{"formula": "Mo substituting for Ru at the coincidence interface of RuAl(110) with O-terminated α-quartz SiO2(0001)", "case": "most stable site, one solute atom per 1.26 nm², matched at 10:6 surface cells, rotated by 0°, SiO2 strained by 1.1% and -1%", "xc": "r2SCAN meta-GGA", "remark": "an idealized interface, with no sites tried inside the SiO2; the partner has distorted; may not be fully relaxed; the host has moments that may be an artifact; the interface was relaxed in a higher electronic state", "distance between the molybdenum solute and its closest ruthenium neighbor [Å]": 2.40, "distance between the molybdenum solute and its closest aluminum neighbor [Å]": 2.94, "Mo solute charge from Bader analysis [e]": 0.86, "Hirshfeld magnetic moment of the Mo solute [μ_B]": 0.03, "atomic volume of the Mo solute (Voronoi) [Å³]": 14.6}